Simulation summary

Crystal	Symmetry	Functional	Compression modulus [GPa]
orthorhombic Li3Cu3NAs	Pmmm, #47	PET-OMAD-S (machine-learned potential)	44